TM gives the point defect Ge(Al) (site 3 of 3) in ordered In0.5Ga0.125Al0.375Sb in Cm, No. 8 (16.7% Ge-doped) a computed gap between the highest occupied and lowest unoccupied levels of 0.000 eV.

DFT (PBEsol) gives Co3 Si4 Zr2(110) surface in Cmce, No. 64 (7.2 Å thick film) a density of states within about 0.2 eV of the Fermi energy of 0.803 states/eV per atom.

PET-OMAD-S (machine-learned potential) gives the point defect Ca(Au)^0 in Au1 Bi1 Ca1 in R-3m, No. 166 (relative to the pure elements, supercell of 24 atoms) a formation energy of 0.21 eV.

DFT (PBEsol) predicts that the point defect Va(Zn)^0 (site 3 of 3) in ordered Mg0.375Cd0.25Zn0.375O in Cm, No. 8 (relative to the pure elements, supercell of 32 atoms) has a formation energy of 6.06 eV.